First-principles data

1. reaction Ru(C2H5)Cp(CO)2* → Ru(C2H5)Cp(CO)* + CO* on Ru(0001) precovered with 3.8 NH per nm², slab cell with a surface area of 1.59 nm²: harmonic transition-state theory on rev-vdW-DF2 (remark: this method missed its lab check on clean surfaces' barriers; may be too fast, as any rise to the separated fragments isn't counted) log10 of the forward rate constant in s⁻¹ (200 °C) 9.6, log10 of the forward rate constant in s⁻¹ (300 °C) 10.2, log10 of the forward rate constant in s⁻¹ (400 °C) 10.7, log10 of the reaction probability per collision from the gas (300 °C, if the layer doesn't block it) 0.0
2. CCHCHCCHC(ads) → CHCCHCHC(ads) + C(ads) on Rh(111): harmonic transition-state theory on r2SCAN+rVV10//rev-vdW-DF2 (remark: the same calculation in rev-vdW-DF2 missed its lab check on barriers; the slab's lower magnetic state isn't used) log10 of the forward rate constant in s⁻¹ (200 °C) -1.3, log10 of the forward rate constant in s⁻¹ (300 °C) 1.3, log10 of the forward rate constant in s⁻¹ (400 °C) 3.1, log10 of the backward rate constant in s⁻¹ (300 °C, per site at unit coverages) 2.2
3. surface step MoO2Br2* + B* → MoO2Br* + BBr* on an Mo(110) slab carrying 23.2 preadsorbed B atoms per nm², slab cell with a surface area of 1.12 nm²: harmonic transition-state theory on rev-vdW-DF2 (remark: this method missed its lab check on clean surfaces' barriers; only an estimate, as no saddle converged; may be too fast, as any rise to the separated fragments isn't counted) log10 of the forward rate constant in s⁻¹ (200 °C, per site at unit coverages) 12.1, log10 of the forward rate constant in s⁻¹ (300 °C, per site at unit coverages) 12.0, log10 of the forward rate constant in s⁻¹ (400 °C, per site at unit coverages) 11.9
4. F atom transfer from adsorbed TaF3 to the Si-terminated TaSi2(10-12) surface, leaving TaF2*: harmonic transition-state theory on RPBE//rev-vdW-DF2 log10 of the forward rate constant in s⁻¹ (200 °C) 9.3, log10 of the forward rate constant in s⁻¹ (300 °C) 10.0, log10 of the forward rate constant in s⁻¹ (400 °C) 10.5, log10 of the backward rate constant in s⁻¹ (300 °C, per site at unit coverages) 5.7, log10 of the reaction probability per collision from the gas (300 °C) 0.0
5. the reaction Ti(cyclo[CCHCHCHCHCH])(C6H6)* → Ti(C6H6)* + cyclo[CCHCHCHCHCH]* on Al-terminated γ-TiAl(110): harmonic transition-state theory on RPBE//rev-vdW-DF2 (remark: the program warned about an electronic state) log10 of the forward rate constant in s⁻¹ (200 °C) 11.5, log10 of the forward rate constant in s⁻¹ (300 °C) 11.7, log10 of the forward rate constant in s⁻¹ (400 °C) 11.9
6. reaction cod* → cyclo[CCH2CH2CHCHCH2CH2CH]* + H* on Ir(211), cod: 1,5-cyclooctadiene: harmonic transition-state theory on optB88-vdW//rev-vdW-DF2 (remark: the same calculation in rev-vdW-DF2 missed its lab check on barriers) log10 of the forward rate constant in s⁻¹ (200 °C) 7.8, log10 of the forward rate constant in s⁻¹ (300 °C) 8.7, log10 of the forward rate constant in s⁻¹ (400 °C) 9.2, log10 of the backward rate constant in s⁻¹ (300 °C, per site at unit coverages) 5.1, log10 of the reaction probability per collision from the gas (300 °C) 0.0
7. reaction Ni(tmeda)Cl2* + SiI3* → Ni(tmeda)Cl* + SiClI3* on Ni-terminated δ-Ni2Si(100) (axes b < a < c), tmeda: tetramethylethylenediamine: harmonic transition-state theory on optB88-vdW//rev-vdW-DF2 (remark: the same calculation in rev-vdW-DF2 missed its lab check on barriers; close to its periodic image, so may depend on the cell's size; only an estimate, as no saddle converged; further bonds break past the saddle) log10 of the forward rate constant in s⁻¹ (200 °C, per site at unit coverages) 5.2, log10 of the forward rate constant in s⁻¹ (300 °C, per site at unit coverages) 6.7, log10 of the forward rate constant in s⁻¹ (400 °C, per site at unit coverages) 7.7, log10 of the backward rate constant in s⁻¹ (300 °C, per site at unit coverages) 7.4
8. surface step cyclo[CH(SiCl2)CHCHCHCH]* → (Cp)* + SiCl2* on the Si-terminated C54-TiSi2(111) surface: harmonic transition-state theory on r2SCAN+rVV10//rev-vdW-DF2 (remark: the same calculation in rev-vdW-DF2 missed its lab check on barriers) log10 of the forward rate constant in s⁻¹ (200 °C) 8.2, log10 of the forward rate constant in s⁻¹ (300 °C) 9.0, log10 of the forward rate constant in s⁻¹ (400 °C) 9.5
9. surface reaction SiN(CH3)2* + H* → HN(CH3)2* + Si* on the Si-terminated tetragonal WSi2(112) surface: harmonic transition-state theory on r2SCAN+rVV10//rev-vdW-DF2 (remark: the same calculation in rev-vdW-DF2 missed its lab check on barriers; the saddle is only one stage's, and another may be higher; DFT didn't follow the whole path) log10 of the forward rate constant in s⁻¹ (200 °C, per site at unit coverages) 0.9, log10 of the forward rate constant in s⁻¹ (300 °C, per site at unit coverages) 3.1, log10 of the forward rate constant in s⁻¹ (400 °C, per site at unit coverages) 4.6, log10 of the backward rate constant in s⁻¹ (300 °C, per site at unit coverages) 3.6
10. the reaction HCHO* → CH2* + O* on Al/Ir-terminated IrAl(110): harmonic transition-state theory on r2SCAN+rVV10//rev-vdW-DF2 (remark: the same calculation in rev-vdW-DF2 missed its lab check on barriers) log10 of the forward rate constant in s⁻¹ (200 °C) 8.5, log10 of the forward rate constant in s⁻¹ (300 °C) 9.3, log10 of the forward rate constant in s⁻¹ (400 °C) 9.9, log10 of the backward rate constant in s⁻¹ (300 °C, per site at unit coverages) 5.0, log10 of the reaction probability per collision from the gas (300 °C) 0.0
11. Langmuir–Hinshelwood step acac(ad) + O(ad) → CH3C(O)CHC(CH2)O(ad) + OH(ad) on Cu(111), acac: acetylacetonate: harmonic transition-state theory on RPBE//rev-vdW-DF2 (remark: a lower minimum lies just before the saddle) log10 of the forward rate constant in s⁻¹ (200 °C, per site at unit coverages) 5.3, log10 of the forward rate constant in s⁻¹ (300 °C, per site at unit coverages) 6.4, log10 of the forward rate constant in s⁻¹ (400 °C, per site at unit coverages) 7.1
12. reaction H2* + Cl* → HCl* + H* on Al-terminated θ-CuAl2(001) precovered with 9.6 Cl per nm², slab cell with a surface area of 1.46 nm²: harmonic transition-state theory on r2SCAN+rVV10//rev-vdW-DF2 (remark: the same calculation in rev-vdW-DF2 missed its lab check on clean surfaces' barriers; the surface itself rearranges; an adsorbed state may be short-lived; the layer has a lower arrangement that the search missed; the barrier may be too high, as the path starts above the reactants' lowest state; may include a further rebuilding of the surface) log10 of the forward rate constant in s⁻¹ (200 °C, per site at unit coverages) -4.6, log10 of the forward rate constant in s⁻¹ (300 °C, per site at unit coverages) -2.2, log10 of the forward rate constant in s⁻¹ (400 °C, per site at unit coverages) -0.5